DFT results

Within r2SCAN with HSE06 band edges, MoSi2/Si(100), with Pt segregated at the interface (remark: this method failed its lab check) is found to have an electron barrier of 0.57 eV and a hole barrier of 0.55 eV.
ErAs on AlAs(001) was studied in r2SCAN with HSE06 band edges (remark: this method failed a lab check: a barrier's change between two contacts on one III–V crystal; this method failed a lab check: a barrier's change between two nitrides or other such compounds on Si or Ge; 4f levels left out), where its electron barrier equals 1.45 eV and its hole barrier equals 0.54 eV.
Nb3Ga2/In2AsP(001) was studied in r2SCAN with HSE06 band edges (remark: this method failed its lab check), where its electron barrier equals -0.15 eV and its hole barrier equals 0.90 eV.
Within r2SCAN+rVV10 with HSE06 band edges, the MAX-phase Ti2AlN(0001)/rhombohedral CaCO3(0001) interface (remark: this method failed a lab check: a barrier's change between two metals on one substrate) is found to have an electron barrier of 2.03 eV and a hole barrier of 5.11 eV.